We ran HSE06 ΔSCF on r2SCAN geometries on a Mg_Al-H_i pair in rhombohedral perovskite LaAlO3 (charge -2, atom: Al with 6 O at 1.83 to 1.93 Å, 2.8 Å from the defect) (remark: such values missed their lab check, which had only other elements) and found that its EB(Al 2p) − EB(Al 2p, perfect crystal) is -0.40 eV.

When an Al atom (bonded to 5 O at 1.80 to 2.08 Å; 1.9 Å from the defect's centre; 2.9 Å into the amorphous Al2O3 from the interface at the Ga face (0001) of Al0.25Ga0.75N) at an O vacancy (charge 0; 3.0 Å into the amorphous Al2O3 from the interface at the Ga face (0001) of Al0.25Ga0.75N) in a stack of Al0.25Ga0.75N(0001)–Al2O3 interface structure is calculated with PBEsol ΔSCF on HSE06 geometries (remark: atoms' shifts narrowly missed their lab check; one small model of the interface; the glass has partly ordered; the frozen core made Al's shifts 12% off in test molecules), the Al 2p binding energy shift with respect to the same atom without the defect is -0.58 eV, the initial-state contribution to the Al 2p core-level shift relative to the same atom without the defect is -0.06 eV and the final-state component of the Al 2p CLS vs. the same atom in the defect-free cell is -0.52 eV.

We ran PBEsol ΔSCF on HSE06 geometries on an Al atom (bonded to 4 O at 1.76 to 1.80 Å; 2.5 Å from the defect's centre; 1.6 Å into the amorphous Al2O3 from the interface at the N face (000-1) of GaN) at an N vacancy (charge +1; 0.9 Å into the GaN from the interface at the N face (000-1) of GaN) in a stack of GaN(0001)–Al2O3 interface structure (remark: atoms' shifts narrowly missed their lab check; one small model of the interface; the glass has partly ordered; the frozen core made Al's shifts 12% off in test molecules) and found that its Al 2p core-level shift with respect to the mean binding energy in the interior of a-Al2O3 without the defect is 0.85 eV, its initial-state contribution to the Al 2p core-level shift relative to the mean line position inside defect-free amorphous Al2O3 is 0.95 eV and its Al 2p binding energy shift arising from final-state effects, relative to the average line inside the amorphous Al2O3 in the absence of the defect is -0.10 eV.